DFT results

Compound  System  Method  Remark  Result
Si(100)-(2×1) with the dangling bond of each dimer atom saturated by H  band of the bend of CH bonded to two C (mixed with the C-C stretch of CH bonded to two C; the highest in wavenumber of 7 such; one mode per cell) at the reacting site after the step Si-H* + CoCp2 → Si-C5H5* + CoH(C5H5), lateral cell size 1.2 nm²  r2SCAN+rVV10  not checked against measurements; the product may have lower forms  IR intensity per cell with the field normal to the surface 0.1 km/mol
H in place of one Ru atom 0.2 Å below the Ru/Si-terminated CsCl-type RuSi(110) surface  H sits at the side of the vacancy, whose formation is included  r2SCAN+rVV10 on rescaled rev-vdW-DF2 geometries  the same calculation in rev-vdW-DF2 missed its lab check on pure metals  substitution energy of H for Ru, H from gaseous ½ H2, Ru returned to solid Ru 1.33 eV; ΔE_seg (this site minus the equivalent site at 4.2 Å depth) -1.68 eV